First-principles data

* Ta4WMo3N8 [C2/m], +2.25% biaxial strain in the (010) plane: r2SCAN meta-GGA density of states within about 0.4 eV of the Fermi energy 0.420 states/eV per atom, average in-plane stress (σ_xx + σ_yy)/2 (tensile > 0) 14.17 GPa
* rhombohedral Ru2Co2NiSi10 [No. 160]: AM05 density of states within about 0.4 eV of the Fermi energy 0.350 states/eV per atom